crystal; symmetry; theory; magnetic moment [μB per atom]
WMoO4; P21; HSEsol; 0.00